Simulation summary

am-SiO2 with a surface OH concentration of 4.1 per nm², surface O atom (bonded to H and Si, and to Mg of the adsorbate; level with the adsorbate-free surface's top heavy atom; one of 2 alike) beside intact adsorbed MgCp2, coverage 0.69 per nm²
functional: r2SCAN ΔSCF on r2SCAN+rVV10 geometries
remark: its lab check passed, but had no case like this; one small patch, and a learned potential made the glass; the surface is metastable, as it has a lower form; partly dissociated, with a bond stretched by over 18%
O 1s binding energy (referenced to the vacuum level of the adsorbate-free surface, calibrated to one measured line): 538.07 eV
O 1s binding energy shift relative to the substrate peak: -0.13 eV
O 1s XPS shift due to initial-state effects, measured from the substrate's own peak: -0.13 eV
final-state contribution to the O 1s core-level shift relative to the substrate peak: 0.00 eV

monoclinic HfO2(010) between TiN(001) electrodes with 3.7 more O per nm², added O atom (bonded to 2 Hf at 2.03 to 2.17 Å and 2 Ti at 2.07 to 2.51 Å; 2.0 Å into the monoclinic HfO2(010) from the electrode's outer plane) at interstitial O (2.0 Å into the monoclinic HfO2(010) from the electrode's outer plane) in a stack
functional: r2SCAN ΔSCF
remark: atoms' shifts narrowly missed their lab check; one small model of the interface; includes a wider rearrangement of the stack; the oxide's binding energies are probably too high
Fermi-level-referenced O 1s binding energy (calibrated with one measured line): 530.16 eV

fluorinated wurtzite ZnO(10-10), with 11.9 F per nm², O atom (in ClMoO2; bonded to Mo, and to Zn of the surface) of reacted MoO2Cl2 (split into ClMoO2 (on F, O and Zn) and Cl (on Zn)), coverage 0.75 per nm²
functional: PBEsol ΔSCF on r2SCAN+rVV10 geometries
remark: its lab check passed, but had no case like this; the surface is metastable, as it has a lower form; other products may be lower; less sure, as electrons probably drifted into a level that the hole pulls down
O 1s binding energy (referenced to the vacuum level of the adsorbate-free surface, calibrated to one measured line): 537.76 eV
O 1s binding energy shift relative to the substrate peak: 0.57 eV

(2×2)-O/Ru(0001) (0.25 ML, hcp hollow), surface O atom (bonded to H and 2 Ru; donating an H bond to O; 0.5 Å above the adsorbate-free surface's top heavy atom) beside reacted MeSO3H (split into CH3O3S (on Ru) and H (on O)), coverage 0.99 per nm²
functional: PBEsol ΔSCF on r2SCAN+rVV10 geometries
remark: its lab check passed, but had no case like this; other products may be lower
O 1s XPS peak position on a Fermi-referenced binding-energy scale calibrated with one measured line: 530.80 eV

hydroxylated monoclinic HfO2 (-111) facet with 2.3 terminal OH and 2.3 μ-OH groups per nm², surface O atom (bonded to H and Hf, and to Mo of the adsorbate; donating an H bond to O; 0.1 Å above the adsorbate-free surface's top heavy atom) beside intact adsorbed MoF6, coverage 0.76 per nm²
functional: r2SCAN ΔSCF on r2SCAN+rVV10 geometries
remark: its lab check passed, but had no case like this; partly dissociated, with a bond stretched by over 18%
O 1s binding energy (referenced to the vacuum level of the adsorbate-free surface, calibrated to one measured line): 537.10 eV
O 1s binding energy shift relative to the substrate peak: 1.90 eV
O 1s XPS shift due to initial-state effects, measured from the substrate's own peak: 1.41 eV
final-state contribution to the O 1s core-level shift relative to the substrate peak: 0.49 eV

hydroxylated m-ZrO2(-111) at a bridging OH coverage of 4.5 nm⁻², surface O atom (bonded to 3 Zr; 2.8 Å below the surface's top heavy atom; one of 3 alike)
functional: HSE06 ΔSCF on r2SCAN+rVV10 geometries
remark: its lab check passed, but had no case like this
O 1s photoelectron peak position on a vacuum-referenced binding-energy scale calibrated with one experimental line: 534.15 eV
O 1s binding energy shift relative to the substrate peak: -0.49 eV

Mo(110) surface with a 1/2 ML (2×1) oxygen overlayer in threefold sites, surface O atom (bonded to 3 Mo, and to Ta of the adsorbate; 0.3 Å above the adsorbate-free surface's top heavy atom) beside intact adsorbed TaCl5, coverage 0.89 per nm²
functional: r2SCAN ΔSCF on r2SCAN+rVV10 geometries
remark: its lab check passed, but had no case like this; at best metastable, as a reacted form is lower
O 1s XPS peak position on a Fermi-referenced binding-energy scale calibrated with one measured line: 531.34 eV

pristine Rh(111), O atom (bonded to H, and to 3 Rh of the surface) of intact adsorbed OH, coverage 1.01 per nm²
functional: r2SCAN ΔSCF on r2SCAN+rVV10 geometries
O 1s XPS peak position on a Fermi-referenced binding-energy scale calibrated with one measured line: 531.28 eV

rutile GeO2 (110) surface after fluorination (5.6 × 10¹⁴ terminal and 5.6 × 10¹⁴ bridging F atoms/cm²)
functional: PBEsol ΔSCF on r2SCAN+rVV10 geometries
remark: its lab check passed, but had no case like this
interior O 1s XPS peak position (ca. 6 Å deep) on a vacuum-referenced binding-energy scale calibrated with one measured line: 539.19 eV

β-Si3N4 (0001) facet functionalized with NH2 at 6.0/nm² and NH at 6.0/nm², O atom (bonded to C and Ti; accepting an H bond from N; one of 4 alike) of intact adsorbed Ti(OiPr)4, coverage 0.67 per nm²
functional: HSE06 ΔSCF on r2SCAN+rVV10 geometries
remark: its lab check passed, but had no case like this
O 1s binding energy (referenced to the vacuum level of the adsorbate-free surface, calibrated to one measured line): 534.83 eV

amorphous HfO2 MIM capacitor with Pt(111) electrodes, O atom (bonded to 3 Hf at 2.00 to 2.10 Å; 3.4 Å into the amorphous HfO2 from the electrode's outer plane) in a stack
functional: LAK ΔSCF on r2SCAN geometries
remark: atoms' shifts narrowly missed their lab check; one small model of the interface; the stack has a lower, rebuilt form; the oxide's binding energies are probably too high
Fermi-level-referenced O 1s binding energy (calibrated with one measured line): 529.34 eV

bare Si(100) slab with p(2×2) dimer buckling, O atom (bonded to 2 H, and to Si of the surface) of intact adsorbed H2O, coverage 0.85 per nm²
functional: PBEsol ΔSCF on r2SCAN+rVV10 geometries
O 1s binding energy (referenced to the vacuum level of the adsorbate-free surface, calibrated to one measured line): 539.79 eV

bare a-InGaZnO4 surface, O atom (bonded to C) of intact adsorbed CoCp(CO)2, coverage 0.86 per nm²
functional: r2SCAN ΔSCF on r2SCAN+rVV10 geometries
remark: its lab check passed, but had no case like this; one small patch, and a learned potential made the glass; a bond of the surface opens
O 1s binding energy (referenced to the vacuum level of the adsorbate-free surface, calibrated to one measured line): 539.17 eV
O 1s binding energy shift relative to the substrate peak: 3.13 eV
O 1s XPS shift due to initial-state effects, measured from the substrate's own peak: 2.27 eV
final-state contribution to the O 1s core-level shift relative to the substrate peak: 0.86 eV

am-Al2O3 with a surface OH concentration of 7.2 per nm², surface O atom (bonded to Al, and to Si of the adsorbate; accepting an H bond from O; 0.4 Å below the adsorbate-free surface's top heavy atom) beside reacted SiMeCl3 (split into CH3Cl2Si (on O) and Cl (with no bond to the surface)), coverage 0.90 per nm²
functional: HSE06 ΔSCF on r2SCAN+rVV10 geometries
remark: its lab check passed, but had no case like this; one small patch, and a learned potential made the glass; the surface is metastable, as it has a lower form; other products may be lower
O 1s binding energy (referenced to the vacuum level of the adsorbate-free surface, calibrated to one measured line): 536.64 eV
O 1s binding energy shift relative to the substrate peak: 0.65 eV

pristine Ir(111), O atom (in CO; bonded to C) of the adsorbed product of the step CoCp(CO)2 → Co(C5H5)(CO)* + CO*, coverage 0.98 per nm²
functional: PBEsol ΔSCF on r2SCAN+rVV10 geometries
remark: its lab check passed, but had no case like this; the product may have lower forms
O 1s XPS peak position on a Fermi-referenced binding-energy scale calibrated with one measured line: 530.28 eV

bare W(110), O atom (in CO; bonded to C, and to 2 W of the surface) of the adsorbed product of the step W(CO)6 → W(CO)5* + CO*, coverage 0.88 per nm²
functional: r2SCAN ΔSCF on r2SCAN+rVV10 geometries
remark: its lab check passed, but had no case like this; the product may have lower forms
O 1s XPS peak position on a Fermi-referenced binding-energy scale calibrated with one measured line: 531.87 eV